First-principles data

(101)-oriented α-cristobalite SiO₂ with 2.4 O–TMS and 2.4 OH surface groups per 100 Å², band of the bend of OH bonded to Si (mixed with the rock of CH3 bonded to Si; Si-O stretch of OH bonded to Si; 2 modes per cell), in-plane cell area of 1.6 nm² by r²SCAN+rVV10 (remark: one of several forms of this termination; less sure, as it couples to atoms that were held) → relative contribution of the named vibration to the band 39 %